Calculations on CoPt2Zn in I4/mmm with DFT-r2SCAN yield an on-site magnetic moment m_Co of 2.13 μB and an on-site magnetic moment m_Pt of 0.18 μB.
With r²SCAN+U, we obtain for rhombohedral Ba6Mn5O15 in No. 155 an in-plane (ab) electron effective mass of 4.5 m_e and a me* along c of 2.0 m_e.
Calculations on tetragonal Nb4NiSi in No. 124 with DFT-r2SCAN yield an intensity reflection coefficient at 450 nm of 54 %, an intensity reflection coefficient at 550 nm of 60 %, an intensity reflection coefficient at 633 nm of 59 % and an intensity reflection coefficient at 650 nm of 60 %.
Calculations on hexagonal CaGe2Pt3 in No. 191 with DFT-r2SCAN yield an average Bader charge of Ca of 1.50 e, an average Bader charge of Pt of -0.80 e and an average Bader charge of Ge of 0.45 e.